{"compound": "clean θ-TaN(0001) (Ta-terminated)", "system": "ordered monolayer of the amine C6H7N (R-NH2 → RNH2*, R = phenyl), 3.36 molecules per nm², 1 per cell", "method": "rev-vdW-DF2", "remark": "this kind of calculation missed its lab check; such tilts were far too large; a ring has leant over, and binds through its carbons", "tilt of the tails from the surface normal [degrees]": 105}
{"compound": "amorphous In-Ga-O with In:Ga = 1:5", "system": "O atom (bonded to 1 In and 2 Ga at 1.85 to 2.07 Å), defect-free, quenched sample 6", "method": "r2SCAN with semicore states", "remark": "such values missed their lab check; a learned potential made the glass", "quadrupole coupling C_Q of ¹⁷O [MHz]": 5.95}
{"compound": "gaseous SeI2", "system": "name: selenium diiodide", "method": "binary-encounter-Bethe (BEB) theory on G0W0 levels//ωB97X-D3(BJ)", "remark": "not checked against measurements", "electron energy at the peak of the ionization cross section [eV]": 53}
{"compound": "ordered Hf0.5Zr0.5O2", "space_group": "Pc", "system": "sulfur-on-oxygen substitution, on the O site with 2 Hf + 2 Zr neighbours at a mean 2.19 Å, net spin 0 μB at charge +6 and 1 μB at charge +5", "method": "hybrid DFT (HSE06)", "remark": "it has rearranged away from the named sites; one charge is never the lowest (negative U); an unsure charge correction; a lower structure may be missing; the host also self-traps holes; such energies were too low in their lab check", "vertical emission energy if radiative (hole capture at charge +5) [eV]": 0.51, "vertical photoionization energy (hole release from charge +6) [eV]": 4.56}
{"compound": "bare m-ZrO2(-111) surface", "system": "Si atom (bonded to H and 3 C) of intact adsorbed SiHMe3, coverage 0.75 per nm²", "method": "r2SCAN ΔSCF on r2SCAN+rVV10 geometries", "remark": "not checked against measurements; at best metastable, as a reacted form is lower", "core-level Si 2p3/2 binding-energy shift (relative to Si bonded to H and 3 C in gaseous SiHMe3) [eV]": -0.07, "initial-state part of the Si 2p3/2 shift (relative to Si bonded to H and 3 C in gaseous SiHMe3) [eV]": 1.21, "final-state (screening) part of the Si 2p3/2 shift (relative to Si bonded to H and 3 C in gaseous SiHMe3) [eV]": -1.28}
{"compound": "Ge vacancy near the relaxed Si0.25Ge0.75(001)/SiO2 interface", "system": "2.1 Å into the Si0.25Ge0.75 from interface 2, at a site bonded to 2 Ge + 2 Si", "method": "hybrid DFT (HSE06)", "remark": "one site in one model; one charge is only metastable; not converged with the cell's size; this method missed its lab check", "vertical level above valence band of Si0.25Ge0.75 (charge +1 to 0) [eV]": 0.08, "relaxation energy after the vertical transition (charge +1 to 0) [eV]": 0.35, "vertical level above valence band of Si0.25Ge0.75 (charge 0 to +1) [eV]": -0.46, "relaxation energy after the vertical transition (charge 0 to +1) [eV]": 0.19, "mass-weighted displacement ΔQ between the charge states (+1/0) [amu^½ Å]": 3.8}
{"compound": "polar Pca2_1 Hf0.5Zr0.5O2(001) slab between the O faces of two IrO2(100) electrodes shorted together", "system": "8 cation planes thick, ordered alloy, rutile IrO2 strained to fit the film, abrupt single-domain model, polarization counted from cubic fluorite, with 1/2 O removed and 1/2 F added for each outermost cation at its top interface, polarized away from the top interface, planes counted from the interface that the polarization points away from", "method": "r2SCAN+rVV10", "remark": "not checked against measurements", "mean cation Bader charge in cation plane 1 [e]": 2.66, "mean cation Bader charge in cation plane 2 [e]": 2.67, "mean cation Bader charge in cation plane 3 [e]": 2.67, "mean cation Bader charge in cation plane 4 [e]": 2.67, "mean cation Bader charge in cation plane 5 [e]": 2.67, "mean cation Bader charge in cation plane 6 [e]": 2.67}
{"compound": "5-atom Pd cluster on the bare ZrN(100) surface", "system": "lowest form found, unreacted with the surface", "method": "RPBE", "remark": "the same calculation in r2SCAN+rVV10 missed its lab check; the program warned about an electronic state; this method wrongly makes the bulk metal magnetic", "energy per atom relative to the bulk metal [eV]": 0.27}